First-principles data

| compound | symmetry | system | theory | electrical resistivity at 300 K [uOhm cm] | measured |
|---|---|---|---|---|---|
| rocksalt indium monotelluride | - | -1% biaxial strain in the (111) plane | r2SCAN | 23.5 | - |
| platinum | Fm3̄m, no. 225 | - | PBEsol | 8.3 | resistivity = 10.7 μΩ cm (printed as conductivity) |
| TiAgGa₂ | P4/mmm, no. 123 | - | PBEsol | 14.6 | - |
| Zr₂CN | P3̄m1, no. 164 | - | PBEsol | 27.7 | - |